NbPd5Al (space group P4/mmm) by r2SCAN meta-GGA (remark: metallic, and in good metals electrons carry most of the heat) => K/G 2.40, longitudinal wave speed c$_{L}$ 5.27 km/s, shear sound velocity 2.73 km/s, average sound velocity 3.05 km/s, Debye temperature (Θ$_{D}$) 364 K, minimum lattice thermal conductivity 0.96 W/(m·K)